a single Rh adatom on monolayer MoSe2 was studied in r2SCAN+rVV10, where its shortest distance to an Se atom at the most stable adsorption site equals 2.35 angstrom, its perpendicular height over the clean surface's highest atom, in the most favorable site equals 1.23 angstrom, its q_Bader at the most stable adsorption site equals 0.09 e and its absolute value of the Hirshfeld-projected spin moment on the adatom, most stable site equals 0.68 Bohr magnetons.